Relaxed structures from a DFT study of the reaction Hf-O + HBr → Hf-Br + H-O of one molecule with one Hf-O bond in amorphous HfSiO4

They can include metastable forms, forms that only their symmetry keeps from distorting, and reference structures, such as a clean host or a free molecule. Many lattices were held, and may come from another functional. Learned potentials proposed many of the starting structures, and made any amorphous part.

A cell of the film after the reaction (1 Br, 1 H, 18 Hf, 72 O and 18 Si atoms), relaxed in r2SCAN+rVV10:
110
Lattice="11.572 0.3556 0.354 0.3579 11.0321 -0.2844 0.3497 -0.2862 11.2527" pbc="T T T"
Si 4.553 8.599 -0.081
Hf 1.128 9.521 -0.107
O 1.238 0.48 0.079
O 8.354 8.02 0.107
O 8.365 11.151 0.111
O 10.822 6.299 0.178
Hf 3.424 0.725 0.292
O 5.366 0.926 0.38
O 3.493 9.776 0.362
O 10.602 9.604 0.452
Si 6.923 1.316 0.678
Si 7.004 7.314 0.702
O 5.769 8.368 0.94
O 11.465 4.019 0.95
O 2.705 4.352 1.005
Si 9.622 10.821 1.071
O 10.319 1.004 1.559
Si 11.096 5.518 1.594
Hf 0.311 1.682 1.785
O 2.513 1.747 1.828
O 1.335 9.193 1.825
O 0.803 5.832 1.986
O 7.037 1.738 2.237
O 7.404 6.79 2.171
Si 2.263 5.211 2.284
O 7.664 4.202 2.381
O 9.819 5.677 2.51
O 8.986 10.372 2.463
O 5.112 3.477 2.746
Si 8.243 5.617 2.862
O 3.351 6.261 2.885
Si 6.68 3.104 3.047
Si 0.892 9.812 3.241
Hf 3.56 2.465 3.322
O 0.637 0.421 3.441
O 11.321 3.342 3.46
O 2.17 4.152 3.526
O 4.513 0.755 3.609
O 11.007 9.581 3.902
Si 9.5 10.169 3.975
O 8.138 5.766 4.448
Si 3.355 6.325 4.519
O 8.607 8.945 4.53
O 6.876 3.033 4.636
O 1.723 9.59 4.635
Hf 0.529 3.477 4.83
O 2.324 2.217 4.992
O 1.831 6.769 4.968
O 4.195 7.632 5.081
Si 4.699 0.437 5.182
O 9.144 0.469 5.155
O 6.372 10.634 5.349
O 4.13 5.194 5.44
O 3.743 10.732 5.435
Hf 1.43 0.512 5.896
O 4.796 1.98 5.859
O 10.864 5.262 5.858
Si 8.531 8.424 6.047
O 11.426 2.265 6.213
Hf 8.782 5.476 6.216
Hf 2.695 8.665 6.236
O 7.118 7.634 6.26
O 9.773 7.412 6.364
O 8.813 3.471 6.52
O 1.619 4.446 6.46
Hf 0.538 6.279 6.46
Hf 6.576 3.09 6.605
Hf 5.387 6.723 6.579
Hf 3.287 3.264 6.679
Si 7.18 10.816 6.75
Hf 9.572 1.516 6.822
O 6.722 5.16 6.799
O 0.647 8.309 6.87
O 7.406 1.282 7.043
O 8.408 9.781 6.956
O 11.282 11.064 7.137
O 2.16 10.333 7.231
O 4.479 8.703 7.406
O 2.311 1.737 7.486
O 2.495 6.874 7.456
O 4.877 3.66 7.753
O 6.168 10.687 7.993
Si 11.544 9.834 8.191
O 4.873 6.288 8.473
H 10.417 5.861 8.579
Si 5.032 9.709 8.561
O 9.293 1.631 8.812
O 7.314 3.416 8.768
O 11.387 5.955 8.774
Br 8.46 6.474 8.752
O 10.382 8.968 8.939
Hf 1.716 0.646 9.147
O 0.789 10.051 9.185
O 0.419 2.103 9.307
Hf 6.133 4.946 9.339
Hf 2.885 6.414 9.341
O 3.925 10.701 9.257
Si 8.528 2.743 9.66
O 2.191 4.523 9.781
O 5.603 8.808 9.775
O 9.594 3.914 10.07
O 1.355 7.547 10.059
Hf 11.507 4.215 10.177
O 3.083 2.07 10.394
O 4.74 4.133 10.397
Hf 10.431 7.737 10.471
Si 3.275 3.641 10.709
O 3.935 7.054 10.885
O 7.745 2.247 10.986
O 6.794 5.866 10.979

A cell of the film with the gas or its products, at a minimum along the reaction's path (1 Br, 1 H, 18 Hf, 72 O and 18 Si atoms), relaxed in r2SCAN+rVV10:
110
Lattice="11.572 0.3556 0.354 0.3579 11.0321 -0.2844 0.3497 -0.2862 11.2527" pbc="T T T"
Si 4.723 8.645 -0.066
Hf 0.671 9.702 -0.095
O 1.28 0.463 0.093
Hf 3.503 0.72 0.276
Si 7.278 7.194 0.289
O 5.397 1.245 0.354
O 10.29 9.427 0.426
O 7.937 0.253 0.502
O 4.03 9.92 0.647
Si 6.951 1.544 0.722
O 6.018 8.127 0.729
O 11.541 3.833 0.756
O 2.844 4.285 0.999
Si 9.486 10.707 1.125
O 10.481 0.648 1.533
Si 11.124 5.278 1.461
Hf 0.365 1.683 1.686
O 2.515 1.785 1.736
O 8.028 6.919 1.709
O 0.859 5.607 1.794
O 1.269 9.246 1.776
O 7.056 1.994 2.285
O 7.202 4.576 2.349
Si 2.317 5.095 2.262
O 9.8 5.107 2.322
O 8.819 10.341 2.536
Si 8.325 5.669 2.67
O 4.925 3.432 2.893
O 3.332 6.204 2.892
Si 6.527 3.313 3.086
H 0.587 7.426 3.061
Si 0.94 9.978 3.173
O 0.879 0.546 3.392
Hf 3.448 2.298 3.371
O 11.379 3.313 3.398
O 2.167 4.092 3.541
O 4.378 0.578 3.658
O 10.972 10.138 3.867
Br 10.977 7.355 4.087
Si 9.389 10.302 4.055
O 8.329 5.946 4.269
Si 3.417 6.279 4.526
O 1.718 9.601 4.562
O 6.861 3.33 4.659
Hf 0.495 3.477 4.811
O 8.746 9 4.774
O 2.253 2.194 5.052
O 1.949 6.725 5.066
O 4.236 7.618 5.058
Si 4.618 0.35 5.238
O 8.843 0.611 5.18
O 6.33 10.603 5.382
O 4.193 5.179 5.48
O 3.677 10.668 5.588
O 4.769 1.945 5.8
Hf 1.322 0.481 5.939
O 10.81 5.182 6.001
O 11.357 2.261 6.146
Hf 8.739 5.408 6.077
Hf 2.679 8.611 6.147
O 6.873 7.789 6.248
Si 8.356 8.44 6.24
O 8.753 3.432 6.498
O 1.621 4.39 6.489
Hf 6.556 3.095 6.609
Hf 0.549 6.221 6.569
Hf 3.255 3.195 6.684
Hf 5.291 6.736 6.671
O 0.626 8.278 6.681
Hf 9.511 1.53 6.829
O 9.34 7.246 6.764
Si 7.07 10.848 6.814
O 6.814 5.264 6.993
O 11.291 11.088 6.96
O 7.311 1.304 7.097
O 8.261 9.802 7.139
O 1.932 10.196 7.308
O 4.399 8.668 7.434
O 2.35 1.61 7.471
O 2.476 6.912 7.517
O 4.876 3.641 7.711
O 5.961 10.793 7.973
Si 11.73 9.91 8.055
O 4.786 6.258 8.563
Si 4.955 9.694 8.567
O 7.303 3.343 8.723
O 9.294 1.611 8.816
O 11.478 6.131 8.811
O 10.548 8.993 8.767
O 0.43 2.199 9.092
Hf 1.672 0.704 9.203
Hf 6.065 4.831 9.25
O 3.822 10.594 9.33
Hf 2.824 6.542 9.427
Si 8.577 2.799 9.609
O 12.164 10.612 9.57
O 5.671 8.834 9.725
O 9.611 4.043 9.803
O 2.272 4.595 9.81
Hf 11.521 4.345 9.953
Hf 10.613 7.624 10.137
O 1.258 7.707 10.112
O 3.027 2.064 10.316
O 4.818 3.965 10.404
O 8.719 7.553 10.537
Si 3.305 3.611 10.687
O 7.054 5.651 10.71
O 3.915 7.254 10.907
O 7.94 2.413 11.046
O 11.16 5.899 11.393

A cell of the film after the reaction (1 Br, 1 H, 18 Hf, 72 O and 18 Si atoms), relaxed in r2SCAN+rVV10:
110
Lattice="11.572 0.3556 0.354 0.3579 11.0321 -0.2844 0.3497 -0.2862 11.2527" pbc="T T T"
Si 4.707 8.675 -0.079
Hf 0.679 9.735 -0.129
O 1.225 0.527 0.082
O 8.258 11.192 0.203
Hf 3.44 0.745 0.309
O 5.354 1.198 0.3
Si 7.246 7.195 0.322
O 10.316 9.429 0.412
O 3.989 9.936 0.635
Si 6.916 1.46 0.659
O 5.984 8.141 0.729
O 11.497 3.909 0.802
O 2.816 4.303 0.988
Si 9.461 10.669 1.129
O 10.42 0.652 1.549
Si 11.126 5.381 1.482
O 1.348 9.32 1.707
Hf 0.291 1.683 1.752
O 2.419 1.774 1.81
O 0.874 5.745 1.768
O 7.919 6.902 1.775
O 7.021 1.909 2.218
Si 2.313 5.172 2.226
O 7.327 4.459 2.283
O 9.836 5.275 2.399
O 8.815 10.231 2.53
O 4.936 3.457 2.731
Si 8.298 5.658 2.718
O 3.389 6.282 2.797
Si 6.527 3.255 2.989
Si 0.897 9.876 3.146
Hf 3.434 2.415 3.35
O 11.362 3.352 3.439
O 0.64 0.481 3.473
O 2.168 4.198 3.524
O 4.32 0.651 3.603
O 10.984 9.704 3.761
Si 9.442 10.097 4.026
O 8.187 5.851 4.322
H 1.398 7.037 4.263
Si 3.622 6.391 4.401
Br 11.075 6.824 4.518
O 1.719 9.572 4.532
O 6.763 3.227 4.571
O 8.767 8.841 4.792
Hf 0.449 3.578 4.854
O 2.18 2.24 4.997
O 2.092 6.864 4.955
O 4.329 7.729 5.029
O 9.006 0.442 5.118
Si 4.579 0.381 5.171
O 6.288 10.625 5.31
O 4.313 5.271 5.351
O 3.647 10.699 5.542
O 4.707 1.971 5.753
Hf 1.252 0.502 5.851
O 11.323 2.291 6.121
Hf 8.814 5.409 6.118
Hf 2.737 8.705 6.161
O 6.801 7.894 6.33
Si 8.324 8.431 6.299
O 8.671 3.396 6.374
O 1.721 4.49 6.369
Hf 6.55 3.131 6.528
O 10.78 4.952 6.519
Hf 9.486 1.513 6.738
Hf 3.242 3.177 6.664
Hf 0.574 6.196 6.666
Hf 5.301 6.737 6.685
O 0.7 8.275 6.708
Si 7.04 10.865 6.739
O 9.213 7.234 6.938
O 11.295 11.079 6.9
O 7.292 1.315 6.965
O 6.841 5.291 6.976
O 8.265 9.866 7.081
O 1.93 10.256 7.273
O 2.298 1.648 7.436
O 2.556 6.864 7.42
O 4.363 8.71 7.483
O 4.861 3.7 7.65
O 5.948 10.828 7.919
Si 11.737 9.929 8.026
O 4.82 6.286 8.581
Si 4.957 9.753 8.58
O 9.298 1.615 8.727
O 7.293 3.33 8.678
O 10.547 9.016 8.734
O 11.521 6.172 8.88
O 0.43 2.248 9.119
Hf 1.658 0.744 9.184
Hf 6.081 4.831 9.238
O 3.814 10.649 9.337
Hf 2.835 6.573 9.386
O 12.158 10.649 9.533
Si 8.561 2.764 9.557
O 5.681 8.899 9.735
O 9.569 4.02 9.821
O 2.276 4.636 9.798
Hf 11.466 4.364 10.002
O 1.286 7.762 10.045
Hf 10.589 7.668 10.136
O 3.011 2.094 10.325
O 4.815 3.974 10.383
O 8.712 7.567 10.604
Si 3.296 3.644 10.672
O 7.045 5.66 10.71
O 3.91 7.279 10.875
O 7.917 2.308 10.969
O 11.129 5.964 11.401
